cubic cobalt silicide (CoSi) [P213, No. 198], free-standing (100) slab, 2.41 nm thick,, 44 layers of atoms, each face ending in cobalt and silicon, cut 0.87 Å above the Co/Si layer beneath
functional: DFT-r2SCAN
remark: magnetic here, unlike the bulk, perhaps spuriously; functionals differ widely on its moments
largest atomic moment, m_max: 0.84 μB
lowest signed atom-resolved magnetic moment (positive along the largest moment): -0.17 μB
sum of local magnetic moments per 44-atom cell: 3.22 μB

cubic Cu [Fm-3m, No. 225], free-standing (111) slab, 1.24 nm thick,, 6-atomic-layer slab, ordered O adsorption on the top side at a coverage of 9 × 10¹⁴ atoms/cm²
functional: DFT-r2SCAN
remark: magnetic here, unlike the bulk, perhaps spuriously; functionals differ widely on its moments
largest atomic moment, m_max: 0.28 μB
lowest signed atom-resolved magnetic moment (positive along the largest moment): 0.00 μB
sum of local magnetic moments per 13-atom cell: 0.51 μB

cubic Co [Fm-3m, No. 225], free-standing (100) slab, 0.52 nm thick,, number of atomic layers N = 3
functional: RPBE on rescaled PBEsol geometries
largest atomic moment, m_max: 1.90 μB
lowest signed atom-resolved magnetic moment (positive along the largest moment): 1.68 μB
sum of local magnetic moments per 3-atom cell: 5.48 μB

cubic Rh [Fm-3m, No. 225], free-standing (111) slab, 1.1 nm thick,, 5-atomic-layer slab, ordered O adsorption on the top side at a coverage of 8 × 10¹⁴ atoms/cm²
functional: RPBE on rescaled r²SCAN geometries
remark: functionals differ widely on its moments
largest atomic moment, m_max: 0.00 μB

cubic Ir [Fm-3m, No. 225], free-standing (110) slab, 0.68 nm thick,, 5-atomic-layer slab, ordered Cl adsorption on the top side at a coverage of 9.5 × 10¹⁴ atoms/cm²
functional: PBEsol on rescaled r²SCAN geometries
remark: functionals differ widely on its moments
largest atomic moment, m_max: 0.00 μB

cubic Ta [Im-3m, No. 229], freestanding NW (wire axis ∥ [111], D = 1.73 nm), 37 atoms per period
functional: PBEsol on rescaled r²SCAN geometries
remark: functionals differ widely on its moments; its moments gain little, and may vanish with more k-points
largest atomic moment, m_max: 0.00 μB

hexagonal tantalum nitride (TaN) [P-6m2, No. 187], free-standing (0001) slab, 0.72 nm thick,, 5-layer slab, Ta-terminated on both sides
functional: DFT-r2SCAN
remark: magnetic here, unlike the bulk, perhaps spuriously; functionals differ widely on its moments; another spin state competes
largest atomic moment, m_max: 0.21 μB
lowest signed atom-resolved magnetic moment (positive along the largest moment): 0.00 μB
sum of local magnetic moments per 5-atom cell: 0.42 μB

cubic Nb [Im-3m, No. 229], freestanding NW (wire axis ∥ [110], D = 0.83 nm), 14 atoms per period
functional: DFT-r2SCAN
remark: magnetic here, unlike the bulk, perhaps spuriously; functionals differ widely on its moments
largest atomic moment, m_max: 0.40 μB
lowest signed atom-resolved magnetic moment (positive along the largest moment): -0.12 μB
sum of local magnetic moments per 14-atom cell: 1.36 μB